PBEsol gives Mg3ZnSe4 (R-3m) (at 7.5 GPa) (remark: without LO-TO splitting) a highest-frequency Γ mode without LO–TO splitting of 359 cm^-1. SevenNet-l3i5 (machine-learned potential) gives La2Ru3Pt (R-3m) (remark: without LO-TO splitting) a highest-frequency Γ mode without LO–TO splitting of 192 cm^-1. PBEsol predicts that Au2CaSiS4 (Pmn2_1) (remark: without LO-TO splitting) has a highest-frequency Γ mode without LO–TO splitting of 521 cm^-1. r2SCAN predicts that In4AsBi3 (P-43m) (remark: without LO-TO splitting) has a highest-frequency Γ mode without LO–TO splitting of 182 cm^-1. r2SCAN predicts that BeO (Pm-3n) (at 15 GPa) (remark: without LO-TO splitting) has a highest-frequency Γ mode without LO–TO splitting of 1120 cm^-1. As measured, BeO (bromellite, P63mc) at ambient pressure has a highest zone-centre phonon of 1097 cm⁻¹ (Raman). PBEsol predicts that LuSc3GaN5 (R3m) (remark: without LO-TO splitting) has a highest-frequency Γ mode without LO–TO splitting of 641 cm^-1. PBEsol predicts that Nb4Ru3Mo2 (P-3m1) (remark: without LO-TO splitting) has a highest-frequency Γ mode without LO–TO splitting of 234 cm^-1. PBEsol gives CsScGeBr6 (P312) (remark: without LO-TO splitting) a highest-frequency Γ mode without LO–TO splitting of 254 cm^-1. r2SCAN predicts that Pd3Cu2Ge (Cmmm) (-2% axial strain in the [010] direction) (remark: without LO-TO splitting) has a highest-frequency Γ mode without LO–TO splitting of 219 cm^-1. AM05 predicts that BaLa3Pd (Pm-3m) (remark: without LO-TO splitting) has a highest-frequency Γ mode without LO–TO splitting of 150 cm^-1. PBEsol predicts that aluminum niobate (I4_1md) (remark: without LO-TO splitting) has a highest-frequency Γ mode without LO–TO splitting of 847 cm^-1. PET-OMat-S (machine-learned potential) gives indium bismuthide (P4/nmm) (+0.75% shear deformation between [100] and [001]) (remark: without LO-TO splitting) a highest-frequency Γ mode without LO–TO splitting of 129 cm^-1.